DFT results

At the rev-vdW-DF2 level, ordered Sb₂Se₀.₅Te₂.₅ in No. 10 shows a mean atomic volume of 31.8 Å³ per atom.